At the r²SCAN level, Zn3Al (R-3m) shows a bulk resistivity at room temperature of 6 micro-ohm cm.
At the mBEEF level, CdRhF6 (No. 148) (on the lattice of HgRhF6) shows a theoretical electronic band gap of 0.5 eV.